Computed values

| Compound | System | Theory | Remark | Result |
|---|---|---|---|---|
| methylated a-SiO₂ slab modeling SiOCH, bearing 2.8 Si-CH₃ groups and 1.4 OH groups per nm² | H2 adsorbed on a full inhibitor layer of butyl(dimethylamino)dimethylsilane (bound by SiMe2(nBu)(NMe2) + H* → SiC6H15* + C2H7N; 0.7 per nm²), A = 1.45 nm² per cell | r²SCAN+rVV10 | one patch of a glass that a learned potential made; the slab may have a lower form | closest-contact distance r_min from adsorbate H to surface H 2.97 angstrom; adsorbate net charge from Bader analysis 0.00 e |
| amorphous HfO₂ with 6.7 OH per 100 Å² of surface | H2 adsorbed on a full inhibitor layer of trimethoxy(propyl)silane (bound by Si(nPr)(OMe)3 + H* → SiC5H13O2* + CH4O; 2.5 per nm²), A = 1.19 nm² per cell | r²SCAN+rVV10 | one patch of a glass that a learned potential made; the reference surface relaxed to a lower form | closest-contact distance r_min from adsorbate H to surface H 2.67 angstrom; adsorbate net charge from Bader analysis 0.00 e |
| H-passivated Si(100)-2×1 with each dimer atom bonded to one H | butanethiol adsorbed, A = 1.18 nm² per cell | r²SCAN+rVV10 | - | closest-contact distance r_min from adsorbate H to surface H 2.21 angstrom |
| Cu2O(100) with 5.6 bridging OH per nm² (a model of copper's native oxide) | H2 adsorbed on a full inhibitor layer of acetylacetone (enol) (bound by Hacac + OH* → C5H7O2* + H2O; 2.8 per nm²), 1.43 nm² cell | r²SCAN+rVV10 | - | closest-contact distance r_min from adsorbate H to surface H 2.59 angstrom; adsorbate net charge from Bader analysis 0.00 e |
| TiN(111) fully covered by NH groups sitting where the next N atoms would be | bis(ethylcyclopentadienyl)ruthenium adsorbed, A = 0.93 nm² per cell | r²SCAN+rVV10 | - | closest-contact distance r_min from adsorbate H to surface H 1.94 angstrom; adsorbate net charge from Bader analysis -0.01 e |
| AlN(0001) with θ(NH₂) = 0.75 and θ(NH₃) = 0.25 per top-layer Al atom | (cyclopentadienyl)tris(dimethylamido)hafnium adsorbed, A = 1.00 nm² per cell | r²SCAN+rVV10 | the polar slab has an unscreened field | closest-contact distance r_min from adsorbate H to surface H 2.15 angstrom; adsorbate net charge from Bader analysis -0.01 e |